Computed values

Q: What does ωB97M-V//ωB97X-D3(BJ) give for gaseous CoH⁻ (anion of: cobalt monohydride) (remark: a ground state's spin is unsure)?
A: The 2S+1 (ground state) is 4.

Q: What does ωB97M-V//PBE0-D3(BJ) give for gaseous Mo(C6H6)2?
A: The ground-state 2S+1 is 1.

Q: What does ωB97M-V//ωB97X-D3(BJ) give for gaseous TiCpBr⁺ (cation of: bromo(cyclopentadienyl)titanium)?
A: The 2S+1 (ground state) is 2.

Task: estimate the ωB97M-V//ωB97X-D3(BJ) result for gaseous RuF(CO)⁻ (anion of: carbonylfluororuthenium).
Answer: 2S+1 (ground state) 3

Q: What does ωB97M-V//ωB97X-D3(BJ) give for gaseous WH2F⁻ (anion of: fluorodihydridotungsten)?
A: The 2S+1 (ground state) is 5.

Task: estimate the ωB97M-V//PBE0-D3(BJ) result for gaseous FeCpH(CO)2.
Answer: ground-state 2S+1 1

Task: estimate the ωB97M-V//ωB97X-D3(BJ) result for gaseous SnOF⁻ (anion of: fluorooxotin).
Answer: 2S+1 (ground state) 1

Task: estimate the ωB97M-V//ωB97X-D3(BJ) result for gaseous Si(NH2)3.
Answer: multiplicity of the electronic ground state 2

Q: What does ωB97M-V//ωB97X-D3(BJ) give for gaseous InMeI⁺ (cation of: iodo(methyl)indium)?
A: The 2S+1 (ground state) is 1.

Q: What does ωB97M-V//ωB97X-D3(BJ) give for gaseous NiCl2(py) (name: dichloro(pyridine)nickel)?
A: The 2S+1 (ground state) is 3.

Task: estimate the ωB97M-V//ωB97X-D3(BJ) result for gaseous GaBrI⁻ (anion of: bromoiodogallium).
Answer: 2S+1 (ground state) 1

Task: estimate the ωB97M-V//ωB97X-D3(BJ) result for gaseous AsO (name: arsenic monoxide).
Answer: 2S+1 (ground state) 2

Q: What does ωB97M-V//ωB97X-D3(BJ) give for gaseous Ti(NH2)2 (name: diamidotitanium)?
A: The 2S+1 (ground state) is 3.

Q: What does ωB97M-V//ωB97X-D3(BJ) give for gaseous V(OiPr) (name: isopropoxovanadium)?
A: The 2S+1 (ground state) is 5.

Task: estimate the ωB97M-V//ωB97X-D3(BJ) result for gaseous TiCp(NH2)2⁺ (cation of: diamido(cyclopentadienyl)titanium).
Answer: 2S+1 (ground state) 1

Task: estimate the ωB97M-V//ωB97X-D3(BJ) result for gaseous RuOCl2⁻ (anion of: dichlorooxoruthenium).
Answer: 2S+1 (ground state) 2

Task: estimate the ωB97M-V//ωB97X-D3(BJ) result for gaseous RuH2F (name: fluorodihydridoruthenium) (remark: a species has a lower, rearranged form).
Answer: 2S+1 (ground state) 2

Task: estimate the ωB97M-V//ωB97X-D3(BJ) result for gaseous Ta(NtBu)(OH)2⁺ (cation of: (tert-butylimido)dihydroxotantalum).
Answer: 2S+1 (ground state) 1

Q: What does ωB97M-V//ωB97X-D3(BJ) give for gaseous Co(NH2)2 (name: diamidocobalt)?
A: The 2S+1 (ground state) is 4.

Task: estimate the ωB97M-V//PBE0-D3(BJ) result for gaseous Ga(C5Me5).
Answer: ground-state 2S+1 1

Task: estimate the ωB97M-V//ωB97X-D3(BJ) result for gaseous IrOBr (name: bromooxoiridium).
Answer: 2S+1 (ground state) 1

Task: estimate the ωB97M-V//ωB97X-D3(BJ) result for gaseous MnH(CO)⁻ (anion of: carbonylhydridomanganese) (remark: spin-contaminated).
Answer: 2S+1 (ground state) 4

Task: estimate the ωB97M-V//PBE0-D3(BJ) result for gaseous [MoBr4]2 (remark: a ground state's spin is unsure).
Answer: ground-state 2S+1 5

Task: estimate the ωB97M-V//ωB97X-D3(BJ) result for gaseous Ru(CO)3(tBu-dad)⁺ (cation of: tricarbonyl(1,4-di-tert-butyl-1,4-diazabutadiene)ruthenium).
Answer: 2S+1 (ground state) 2